First-principles data

r²SCAN+U run on Cu₃Fe₂CrO₆ [No. 12] finished: formation energy per atom = -1.43 eV per atom
PBE run on CaSiF₆ [No. 148] finished: average volume per atom = 15.4 Å3/atom
r2SCAN run on Rb₂CoMnS₄ [No. 5] finished: average volume per atom = 26.6 Å3/atom
r2SCAN run on AgIO₃ [No. 148] finished: formation energy per atom = -0.25 eV per atom; vs lab value: AgIO3 (Pca21): formation enthalpy = -42.02 kcal/mol (298 K)
PBE run on Cs₃GdCl₆ [No. 14] finished: average volume per atom = 40.4 Å3/atom
r²SCAN+rVV10 run on ordered Cs₀.₅Na₁.₅O [No. 164] finished: average volume per atom = 18.1 Å3/atom
r2SCAN run on Sc₂Rh₇Zn₇ [No. 166] finished: formation energy per atom = -0.61 eV per atom
r²SCAN+rVV10 run on VO(OH)2 [C2/c] finished: magnetic moment per atom = 0.00 μB/atom
r2SCAN run on CuGe₂P₃ [No. 9] finished: formation energy per atom = -0.14 eV per atom
r2SCAN run on CsCrAs [P4/nmm] finished: D_calc = 3.67 g/cm3, crystal binding energy relative to isolated atoms = 2.79 eV per atom, Fermi-level density of states = 0.403 per eV per atom
r2SCAN run on Mn₂GeSe₄ [No. 111] finished: formation energy per atom = -0.64 eV per atom
r2SCAN run on infinite-layer SrFeO₂ [No. 123] finished: D_calc = 5.31 g/cm3, decomposition energy (negative if stable) = 71 meV/atom, crystal binding energy relative to isolated atoms = 5.28 eV per atom
r2SCAN run on Yb₂Y₃P₄ [No. 166] (remark: the magnetic order is undecided) finished: highest magnetic moment on any atom = 0.33 μ_B, saturation magnetisation μ_0M_s = 0.06 T, absolute spin polarisation at the Fermi level = 88 %, energy advantage of parallel spin alignment over the best alternative arrangement = 1 meV per magnetic atom
PBE run on ThCr2Si2-type LuIr₂Si₂ finished: formation energy per atom = -1.02 eV per atom
r2SCAN run on CoV₂O₄(OH) [No. 9] finished: D_calc = 4.74 g/cm3, decomposition energy (negative if stable) = 53 meV/atom, crystal binding energy relative to isolated atoms = 5.43 eV per atom
r2SCAN run on Gd₂AuScO₆ [No. 2] finished: D_calc = 8.18 g/cm3, decomposition energy (negative if stable) = 24 meV/atom, crystal binding energy relative to isolated atoms = 6.16 eV per atom